Simulation summary

crystal; symmetry; system; method; remark; result
orthorhombic ZrSn; Cmcm; -; WC; doubtful; mean Fermi speed 3.475 10⁵ m/s
trigonal AuCuAg; P3m1; -; GGA-PBEsol; doubtful; mean Fermi speed 10.82 10⁵ m/s
tetragonal Mg₂InGa; P4/mmm; -; r²SCAN; doubtful; mean Fermi speed 10.96 10⁵ m/s
Nb2MoZn; P4/mmm; -2.25% uniaxial strain along [110], other dimensions held; HSE; doubtful; mean Fermi speed 5.329 10⁵ m/s
MgVPd2; P4/mmm; -; optB86b-vdW; doubtful; mean Fermi speed 3.425 10⁵ m/s
orthorhombic KAs; Cmcm; -; r²SCAN; doubtful; mean Fermi speed 5.052 10⁵ m/s
rhombohedral Y₂InP; R-3m; -; GGA-PBEsol; -; "mean Fermi speed 4.625 10⁵ m/s; polycrystalline shear modulus in the Voigt-Reuss-Hill approximation 31.62 GPa; Hill Young's modulus EH 81.55 GPa; elastic modulus C11 116.9 GPa; elastic modulus C12 34.15 GPa; elastic modulus C13 45.67 GPa"
tetragonal Cu₃Sn; I4/mmm; -; HSE12; doubtful; mean Fermi speed 12.18 10⁵ m/s
tetragonal MgCuIn; I4mm; -; GGA-PBEsol; doubtful; mean Fermi speed 9.716 10⁵ m/s
Nb2Ag; I4/mmm; -; HSE; doubtful; mean Fermi speed 6.080 10⁵ m/s
trigonal BaY; P-3m1; -; DFT-LDA; doubtful; mean Fermi speed 2.091 10⁵ m/s
trigonal BaLa; P-3m1; lattice fixed to that of BaSr; HSE; doubtful; mean Fermi speed 1.823 10⁵ m/s